Simulation summary

compound, space group, case, theory, remark, result, experiment
Ta2NbRu3 intermetallic, "P4/mmm, no. 123", "(110) slab, film thickness 4.3 Å", SevenNet-l3i5 (machine-learned potential), -, surface energy 1.8 J/m2, -
C1 Mo1 N1 Ti3, "C2, no. 5", -, DFT-r2SCAN, -, calculated band gap 0.0 eV, -
VMn intermetallic, "Pm-3m, no. 221", "neutral vacant vanadium site, supercell of 32 atoms, under manganese-rich conditions", DFT (LDA), -, formation energy 3.4 eV, -
As2 Ga2 In1 P1(11-20) slab, "P3m1, no. 156", film thickness 10.3 Å, DFT-PBE, -, electron affinity 4.0 eV, -
magnesium vanadium oxide (MgV2O6), "C2/m, no. 12", "(110) slab, film thickness 6.5 Å", DFT-PBEsol, -, ionization energy 7.5 eV, -
galena (PbS), "Fm-3m, no. 225", "(001) slab, film thickness 11.8 Å", DFT-PBEsol, -, ionization energy 4.4 eV, PbS (Fm-3m): ionisation energy = 5 eV (photoemission threshold)
C6 Ge2 Si1 Sn3(010) slab, "Cm, no. 8", film thickness 15.3 Å, DFT-PBEsol, doubtful: it includes the strain energy of another functional's geometry, surface energy 2.0 J/m2, -
In3P2Sb, Imm2, "(010) surface, 19.3 Å film", DFT-PBEsol, -, surface energy 0.7 J/m2, -
InAlAsSb, R3m, "Ge substituting for As, 1 in 7", PBE+D3, -, substitution energy 0.7 eV, -
hexagonal diamond Sn(0001) slab, "P6_3/mmc, no. 194", 3.8 Å layer with hydrogen surface passivation, vdW-DF-C09, -, surface energy relative to the bulk and H2 molecules 0.373 J/m², -
Y2CoGa8 intermetallic, "P4/mmm, no. 123", "neutral vacant gallium site (site 3 of 3), 33-atom simulation cell", DFT-PBE, -, density of states within about 0.4 eV of the Fermi level 0.375 states/eV per atom, -
RuNi, R-3m, -, DFT-PBE, -, formation energy 0.2 eV/atom, -
CdZnTe2, P-4m2, "Ag substituting for Cd, 25% Ag", DFT (LDA), -, lattice constant a 4.342 Å; lattice constant c 6.243 Å; mean distance from the doped site to its 4 nearest neighbours 2.683 Å; change in volume per atom -1.924 %, -
β-Y2Si2O7(110) slab, -, film thickness 16.3 Å, HSE06@PBE, -, electron affinity 1.8 eV, -
PtPdGe2, Pmc21, "(010) surface, 6.1 Å film", BLYP, -, density of states within about 0.2 eV of the Fermi level 0.476 states/eV per atom, -
manganese zinc chloride (MnZnCl4), "C2/m, no. 12", "freestanding sheet, 2-layer slab", vdW-DF, -, electron affinity 4.4 eV, -
scandium niobium carbide (ScNbC2), "R-3m, no. 166", "(11-20) slab, film thickness 4.8 Å", rev-vdW-DF2, doubtful: it includes the strain energy of another functional's geometry, surface energy 3.4 J/m2, -
Ge1 Li2 Se3, "Cc, no. 9", -, DFT-PBE, -, density 3.663 g/cm³; mean distance to the nearest neighbour 2.422 Å; lattice constant a 6.980 Å; lattice constant b 12.66 Å; lattice constant c 6.855 Å; β of the conventional cell 104.5 °, -
hafnium tantalum nitride (HfTaN2), "P-6m2, no. 187", "(11-20) slab, film thickness 9.0 Å", DFT-PBE, doubtful: it includes the strain energy of another functional's geometry, surface energy 2.4 J/m2, -
Cd5HgS5Se, P31m, -, PET-OMat-S (machine-learned potential), -, formation energy -0.6 eV/atom, -
corundum-type In2O3, -, "zirconium-on-indium substitution, 1-in-12 replacement", DFT-PBE, doubtful: it includes the strain energy of another functional's geometry, substitution energy -4.7 eV, -
cubic Rb2SnBr6(111) slab, -, film thickness 19.1 Å, DFT-HSE06, -, ionization energy 7.3 eV, -
CoCu intermetallic, "P-6m2, no. 187", "(11-20) slab, film thickness 6.1 Å", DFT-PBE, doubtful: it includes the strain energy of another functional's geometry, surface energy 2.4 J/m2, -
Fe2PtNi9 intermetallic, "Cmmm, no. 65", -, DFT (LDA), -, density of states within about 0.4 eV of the Fermi level 1.113 states/eV per atom; spin polarisation near the Fermi level -47.62 %; largest spin moment on one atom 2.713 μB, -
CaBi2 intermetallic, "Cmcm, no. 63", "(001) slab, film thickness 4.5 Å", optB88-vdW, -, density of states within about 0.2 eV of the Fermi level 0.847 states/eV per atom, -
indium antimonide (InSb), "Pmmn, no. 59", "(010) slab, film thickness 9.1 Å", DFT-PBE, -, surface energy 0.3 J/m2, -
ScInN2, Pmmn, "(010) surface, 9.1 Å film", LAK, -, electron affinity 2.4 eV, -
sapphire (Al2O3), -, -, HSE06@PBE, -, calculated band gap 7.7 eV, "band gap = 8.8 eV (α, 300 K)"
tantalum vanadium nitride (TaVN2), "P3, no. 143", "neutral vacant vanadium site (site 2 of 3), vs. pure elements, 36 atoms/cell", DFT-r2SCAN, -, formation energy 5.1 eV, -
CaMg9Fe2, P6/mmm, -, MACE-MPA-0 (machine-learned potential), -, shear modulus (Hill average) 20.13 GPa; Young's modulus (Hill average) 50.80 GPa; elastic constant C11 72.97 GPa; elastic constant C12 20.58 GPa; elastic constant C13 24.10 GPa; elastic constant C33 43.72 GPa, -
S2 Se1 Sn2 Te1, "Cm, no. 8", "freestanding sheet, 1 monolayer", rVV10, -, formation energy -0.2 eV/atom, -
alpha-As2Se3, -, -, PBE0@PBE, -, calculated smallest direct gap 2.986 eV, "As2Se3 (phase not stated): smallest direct gap = 2.0 eV (single crystal, 300 K, optical absorption)"